Calculated properties

Compound; Symmetry; Case; Theory; Remark; Result
InGaPSb; No. 99; -; PBEsol; -; "N(E) within ~0.2 eV of EF 0.343 states/eV per atom; mean carrier speed at the Fermi energy 8.837 10⁵ m/s; Hill-averaged shear modulus GH 13.45 GPa; Young's modulus (Voigt–Reuss–Hill average) 37.01 GPa; C11 65.76 GPa; C12 44.82 GPa"
Ti2CuAg; P4/mmm; -; EAM (force field); -; softest optical mode frequency at q = 0 (negative if unstable) 96.50 cm-1
antifluorite Mg2Sn; Fm-3m; on the lattice of Mg2Pb; PBEsol; -; "nearest-neighbor distance averaged over all atoms 2.957 angstrom; average distance from the Sn site to its 8 nearest neighbors 2.957 angstrom"
lithium borocarbide; No. 194; pressure: 12 GPa; r2SCAN; -; calculated E_gap 1.08 eV
NaNCO; R3m; +1% biaxial strain in the (0001) plane; optB88-vdW; -; calculated Eg^dir 4.599 eV
B2 ScAl; No. 221; -; r2SCAN; -; "N(E) within ~0.2 eV of EF 0.369 states/eV per atom; mean carrier speed at the Fermi energy 5.055 10⁵ m/s; directionally averaged bare plasma frequency 3.667 eV; direction-averaged ρλ 19.63 10⁻¹⁶ Ω m²"
D022 vanadium trialuminide; -; uniaxial [110] strain of -2.4%, laterally clamped; MACE-MPA-0 (machine-learned potential); -; "energy relative to the unstrained structure 7.988 meV per atom; uniaxial stress (+ tensile, − compressive) -7.806 GPa"
L12 Pt3Sn; Pm-3m; at 12 GPa; PET-OMAD-S (machine-learned potential); without LO-TO splitting; highest-frequency Γ mode without LO–TO splitting 199 cm-1